Calculated properties

[HSE06 hybrid DFT] Sn2In2Mg5, slab model of the (001) surface, about 12 Å thick, orientation given in the ordered crystal's axes, with aluminum in place of the outermost indium: calculated band gap Eg = 0.0 eV
[HSE06 hybrid DFT] SnZnCa, slab model of the (001) surface, ≈8-Å-thick layer, indices in the ordered crystal's lattice basis: calculated band gap Eg = 0.0 eV
[optB88-vdW] AlMnTe4 in P2/m, #10: calculated band gap Eg = 0.0 eV
[revPBE0] Sn2Ge2STe3 in Cm, #8 (remark: doubtful): calculated band gap Eg = 1.1 eV
[HISS] (110)-oriented Ru5ZrSc4 surface in P4/mmm, #123, 6.8-Å-thick slab: calculated band gap Eg = 0.0 eV
[r2SCAN+SOC] (11-20)-oriented Pt3Ba surface in R-3m, #166, 6.8-Å-thick slab: calculated band gap Eg = 0.0 eV
[HSE06 hybrid DFT] (11-20)-oriented InHf4C2As surface in P-6m2, #187, 5.0-Å-thick slab: calculated band gap Eg = 0.0 eV
[r2SCAN+D3(BJ)-ATM] HfSn2S3Se3 in R3, sheet, 2 layers: calculated band gap Eg = 0.7 eV
[BEEF-vdW] GaIn3Te10 in Cm, #8: calculated band gap Eg = 0.9 eV
[r2SCAN meta-GGA] Fe6Sn in C2/m: calculated band gap Eg = 0.0 eV
[vdW-DF-cx] (010)-oriented Al3Zn2Y3 surface in Cmcm, #63, 10.5-Å-thick slab: calculated band gap Eg = 0.0 eV
[rVV10] (001)-oriented CrBaO4 surface in Cmcm, #63, 15.9-Å-thick slab: calculated band gap Eg = 2.5 eV; vs expt.: bulk CrBaO4 (Pnma): band gap = 2.6 eV